With PBEsol on r²SCAN geometries, we obtain for an extra Li atom in amorphous Zr2Al2O7 (charge +1, mean over cells) (remark: not checked against measurements; a learned potential made the glass) a barrier to migrate 10 Å from its lowest site of 1.90 eV. Calculations on an extra Rh atom in amorphous Al2O3 (charge +1, mean over cells) with r²SCAN (remark: not checked against measurements; a learned potential made the glass; a lower path may be missing) yield a barrier to migrate 10 Å from its lowest site of 2.85 eV. With r²SCAN+rVV10 on r²SCAN geometries, we obtain for an interstitial metal atom, Mg, in organosilicate low-k dielectric (SiCOH) with [CH3]/[Si] = 2/3 (charge +2, mean over cells) (remark: not checked against measurements; the glass is a bond-switching model; a saddle is unconfirmed) a barrier to migrate 10 Å from its lowest site of 2.04 eV. Calculations on interstitial Sr in amorphous InGaZnO4 (charge +2, mean over cells) with DD-PBE0 on r²SCAN geometries (remark: not checked against measurements; a learned potential made the glass) yield a barrier to migrate 10 Å from its lowest site of 3.22 eV. Calculations on Rh interstitial in hydrogenated amorphous silicon nitride (a-SiN:H, 20 at.% H) (charge +1, mean over cells) with DD-PBE0 on r²SCAN geometries (remark: not checked against measurements; the glass is a bond-switching model; a lower path may be missing; a saddle is unconfirmed) yield a barrier to migrate 10 Å from its lowest site of 3.07 eV. Calculations on interstitial Li in amorphous Na2Si2O5 (charge +1, mean over cells) with PBEsol on r²SCAN geometries (remark: not checked against measurements; a learned potential made the glass) yield a barrier to migrate 10 Å from its lowest site of 1.22 eV. With HSE06 on r²SCAN geometries, we obtain for amorphous SiO2 with one OH group to six Si, containing one interstitial Mo atom (charge +1, mean over cells) (remark: not checked against measurements; the glass is a bond-switching model; a lower path may be missing; a saddle is unconfirmed) a barrier to migrate 10 Å from its lowest site of 3.35 eV. Calculations on interstitial Ba in amorphous Al2O3 (charge +2, mean over cells) with DD-PBE0 on r²SCAN geometries (remark: not checked against measurements; a learned potential made the glass; a lower path may be missing) yield a barrier to migrate 10 Å from its lowest site of 5.46 eV. Calculations on an extra K atom in amorphous La2Si2O7 (charge +1, mean over cells) with r²SCAN+rVV10 on r²SCAN geometries (remark: not checked against measurements; a learned potential made the glass) yield a barrier to migrate 10 Å from its lowest site of 2.12 eV. With r²SCAN+rVV10 on r²SCAN geometries, we obtain for interstitial Ir in amorphous Si3N4 (charge 0, mean over cells) (remark: not checked against measurements; a learned potential made the glass; the guest binds to a flaw of the glass in some cells) a barrier to migrate 10 Å from its lowest site of 4.00 eV. With r²SCAN+rVV10 on r²SCAN geometries, we obtain for interstitial Cu in amorphous GeS2 (charge +1, mean over cells) (remark: not checked against measurements; a learned potential made the glass; the guest binds to a flaw of the glass in some cells) a barrier to migrate 10 Å from its lowest site of 0.74 eV. Calculations on an interstitial metal atom, Bi, in organosilicate low-k dielectric (SiCOH) with [CH3]/[Si] = 2/3 (charge 0, mean over cells) with r²SCAN+rVV10 on r²SCAN geometries (remark: not checked against measurements; the glass is a bond-switching model) yield a barrier to migrate 10 Å from its lowest site of 1.15 eV. Calculations on an extra Cu atom in amorphous SiO2 with one OH group to six Si (charge +1, mean over cells) with DD-PBE0 on r²SCAN geometries (remark: not checked against measurements; the glass is a bond-switching model) yield a barrier to migrate 10 Å from its lowest site of 0.85 eV. Calculations on interstitial K in amorphous Zr2Al2O7 (charge +1, mean over cells) with DD-PBE0 on r²SCAN geometries (remark: not checked against measurements; a learned potential made the glass; a lower path may be missing) yield a barrier to migrate 10 Å from its lowest site of 3.83 eV. With r²SCAN+rVV10 on r²SCAN geometries, we obtain for an extra Cu atom in silicon-rich hydrogenated amorphous silicon nitride (SiN:H) with 13% H (charge 0, mean over cells) (remark: not checked against measurements; the glass is a bond-switching model; the guest binds to a flaw of the glass in some cells) a barrier to migrate 10 Å from its lowest site of 1.39 eV. With DD-PBE0 on r²SCAN geometries, we obtain for amorphous SiO2 with one OH group to six Si, containing one interstitial K atom (charge +1, mean over cells) (remark: not checked against measurements; the glass is a bond-switching model) a barrier to migrate 10 Å from its lowest site of 0.89 eV. Calculations on interstitial Al in amorphous Al2SiO5 (charge 0, mean over cells) with PBEsol on r²SCAN geometries (remark: not checked against measurements; a learned potential made the glass; a lower path may be missing) yield a barrier to migrate 10 Å from its lowest site of 3.02 eV. Calculations on an extra Cd atom in hydrogenated amorphous silicon nitride (SiN:H) with 20% H (charge 0, mean over cells) with DD-PBE0 on r²SCAN geometries (remark: not checked against measurements; the glass is a bond-switching model; a lower path may be missing) yield a barrier to migrate 10 Å from its lowest site of 2.69 eV. With DD-PBE0 on r²SCAN geometries, we obtain for an extra lithium atom in a bond-switched, ordinary-density glassy SiO2 model (charge +1, mean over cells) (remark: not checked against measurements; the glass is a bond-switching model) a barrier to migrate 10 Å from its lowest site of 0.71 eV. Calculations on an isolated Li atom dissolved in borosilicate glass (B/Si = 4/15) (charge +1, mean over cells) with r²SCAN (remark: not checked against measurements; the glass is a bond-switching model) yield a barrier to migrate 10 Å from its lowest site of 0.64 eV. With DD-PBE0 on r²SCAN geometries, we obtain for an isolated Co atom dissolved in borosilicate glass (B/Si = 4/15) (charge +1, mean over cells) (remark: not checked against measurements; the glass is a bond-switching model) a barrier to migrate 10 Å from its lowest site of 0.73 eV. Calculations on one excess Ga atom in hydrogenated a-Si with 10% H (charge +1, mean over cells) with HSE06 on r²SCAN geometries (remark: not checked against measurements; a learned potential made the glass; a saddle is unconfirmed; an electronic state is unsure; may be too low, as a lower state was found) yield a barrier to migrate 10 Å from its lowest site of 2.35 eV. With r²SCAN, we obtain for interstitial Li in amorphous MgSiO3 (charge +1, mean over cells) (remark: not checked against measurements; a learned potential made the glass) a barrier to migrate 10 Å from its lowest site of 1.49 eV. Calculations on interstitial Al in amorphous Zr2Al2O7 (charge +3, mean over cells) with r²SCAN+rVV10 on r²SCAN geometries (remark: not checked against measurements; a learned potential made the glass) yield a barrier to migrate 10 Å from its lowest site of 3.68 eV.